Q: What does r²SCAN + spin-orbit coupling give for mobile holes (h⁺) in AlTeO3F [P2_1/c]?
A: The highest power factor over relaxation time (300 K) is 11 ×10¹⁰ W/(m K² s), the highest power factor over relaxation time (600 K) is 25 ×10¹⁰ W/(m K² s) and the highest power factor over relaxation time (900 K) is 33 ×10¹⁰ W/(m K² s).

Task: estimate the r²SCAN result for TiNa8As4 [Fd-3m] (remark: without LO-TO splitting).
Answer: highest zone-center phonon frequency 317 cm-1

Q: What does r²SCAN give for BaGe2P2 [P4_2mc] (remark: signs depend on the cell's orientation)?
A: The piezoelectric stress coefficient (e15) is -0.06 C/m², the piezoelectric stress coefficient (e31) is 0.01 C/m² and the piezoelectric stress coefficient (e33) is 0.03 C/m².

Q: What does HSE06 + spin-orbit coupling give for mobile electrons in potassium aluminium tetrafluoride [P2_1/m]?
A: The Seebeck coefficient at 600 K (doping 1e+18 per cm³) is -510 μV/K, the Seebeck coefficient at 600 K (doping 1e+19 per cm³) is -314 μV/K and the Seebeck coefficient at 600 K (doping 1e+20 per cm³) is -136 μV/K.